MnP-type VS (100), 11.7-Å-thick slab by GGA-PBE → E_vac − E_F 4.97 eV
ordered AlAs0.75P0.25 [P-43m, #215] by GGA-PBE (remark: doubtful: it includes the strain energy of another functional's geometry) → heat of formation -0.52 eV atom⁻¹
ordered Nb0.5Ta0.5Si [Pmm2, #25], As on the Si site (As(Si)) (next to 2 Nb, 6 Si and 4 Ta), 12.5% As doping by GGA-PBEsol → average DOS within approximately ±0.4 eV of the Fermi level 0.453 states/eV per atom
CoV2O6 [C2/m, #12], Mo on the vanadium site (Mo(V)), 1 in every 6 substituted by GGA-PBEsol (remark: doubtful: this method may have relaxed the cell to another structure than the given one) → lattice constant a 9.840 angstrom, cell parameter along the b axis 3.289 angstrom, c-axis length 7.033 angstrom, average distance from the dopant site to its 4 nearest neighbors 1.805 angstrom
Ti3AlC2 [P63/mmc, #194], vanadium on the Ti site (3-fold site), 1 in every 24 substituted by r²SCAN → energy of substitution 0.43 eV
A15 Mo3Pt [Pm-3n, #223], neutral vacant Pt site (Va(Pt)), 32-atom simulation cell by GGA-PBEsol → mean outward NN displacement Δr around the defect -0.067 angstrom, maximum host-atom displacement 0.067 angstrom
Ta2AgAl5 [P4/mmm, #123], neutral vacant Ag site (Va(Ag)), 32-atom host supercell, chemical potentials taken from the elemental phases by r²SCAN → defect formation energy 0.66 eV
W2MoSi3Ge3 [C2, #5] by LDA → density 10.23 g/cc, average nearest-neighbor distance 2.580 angstrom, lattice constant a 4.647 angstrom, cell parameter along the b axis 8.057 angstrom, c-axis length 6.638 angstrom, conventional unit cell angle β 90.05 °
VMn7C2 [P4/mmm, #123] by MACE-MPA-0 (machine-learned potential) → bulk modulus B 155 GPa
ScCuTe2 [P3m1, #156] by MACE-MPA-0 (machine-learned potential) → heat of formation -0.79 eV atom⁻¹
CdCl2-type NiI2 [R-3m], sheet, 4 layers by LDA (remark: not the ground state) → E_vac − E_F 5.29 eV
SrCu4As2 [R-3m], S substituting for As, 1 in 8 by r²SCAN → average DOS within approximately ±0.4 eV of the Fermi level 0.211 states/eV per atom
Au2As3 [C2/m, #12] by LDA (remark: doubtful: it includes the strain energy of another functional's geometry) → heat of formation 0.05 eV atom⁻¹
In3PAs2 (100) [Imm2, #44], 6.4-Å-thick slab by GGA-PBE (remark: doubtful: it includes the strain energy of another functional's geometry) → γ_surf 0.52 J/m²
InAlAsBi (11-20) [R3m, #160], 20.1-Å-thick slab by r²SCAN → E_vac − E_CBM 4.28 eV
In2GaSe2S [Cm, #8] by PET-OMAD-S+D3(BJ) (machine-learned potential) → volume per atom 25.1 Å3/atom
PbSiGe2 (11-20) [R3m, #160], 4.2-Å-thick slab by PBEsol+D3(BJ) → E_vac − E_CBM 4.42 eV
TiWAl6 [C2/m], neutral Ti-on-Al antisite (next to 8 Al, 2 Ti and 2 W), 24-atom cell by r²SCAN → mean outward NN displacement Δr around the defect 0.011 angstrom, maximum host-atom displacement 0.107 angstrom
Sc4Sb3AsSe8Te4 [R3m] by LDA → calculated band gap E_g 0.39 eV
NbSiC2 [P63mc, #186] by r²SCAN → average DOS within approximately ±0.4 eV of the Fermi level 0.384 states/eV per atom
HgTe [F-43m], (110) surface, 11.5 Å film by HSE06 → VBM depth below vacuum 5.24 eV; vs experimental value: HgTe (F-43m): ionisation energy = 5.5 eV (photoelectric threshold)
CuSnO2 [P4mm], sheet, 2 layers by rev-vdW-DF2 → average nearest-neighbor distance 2.021 angstrom, thickness t measured between outermost atomic centres 6.049 angstrom, average interlayer distance d 4.478 angstrom
Ga2AlAs2Sb [P3m1, #156] by MACE-MPA-0 (machine-learned potential) → volume per atom 25.5 Å3/atom
TaNbAsP [Imm2], (010) surface, 8.5 Å film by GGA-PBEsol → E_vac − E_F 4.68 eV
PdPb2 [I4/mcm] by r²SCAN → lattice constant a 6.939 angstrom, c-axis length 5.907 angstrom; vs experimental value: a = 6.835, c = 5.821 Å (Fe2B type)
K4PtNi (11-20) [R-3m, #166], 5.3-Å-thick slab by GGA-PBEsol → γ_surf 0.22 J/m²
W3VS8 [Pmm2, #25], neutral W self-interstitial (W(i)), 24-atom host supercell, chemical potentials taken from the elemental phases by r²SCAN (remark: doubtful: it includes the strain energy of another functional's geometry) → defect formation energy 1.81 eV
MgCd2Hg3S6 [Cm, #8] by GGA-PBEsol → polycrystalline longitudinal elastic wave velocity v_l 3.743 km/s, polycrystalline transverse sound velocity 1.682 km/s, θ_D from elastic constants 194.1 K
MgCd2Te3 (11-20) [P3m1, #156], 9.3-Å-thick slab by HSE06 → VBM depth below vacuum 6.01 eV
Sr2TiFeO6 [P4/mmm, #123], Pt on the Ti site (Pt(Ti)), 1 in every 4 substituted by r²SCAN (remark: doubtful: it includes the strain energy of another functional's geometry) → energy of substitution 8.57 eV
Ga3PAsSb [Imm2], Pb substituting for Ga (next to 2 P and 2 Sb), 6.67% Pb by GGA-PBEsol → lattice constant a 4.070 angstrom, cell parameter along the b axis 4.133 angstrom, c-axis length 17.29 angstrom, average distance from the dopant site to its 4 nearest neighbors 2.782 angstrom, relative variation of the volume per atom 2.740 %
TiHf2NbO8 [C2/m, #12] by GGA-PBE → average distance d_avg from Hf to the 6 nearest atoms 2.085 angstrom